Computed values

Within the learned potential PET-MAD (on structures that it relaxed and DFT didn't), AlCaNaF6 (space group P-6c2) (ion: Ca, by: vacancy) is found to have a migration barrier for Ca by vacancies, by a learned potential of 1.12 eV and a migration barrier for Ca by vacancies in all three directions, by a learned potential of 1.60 eV.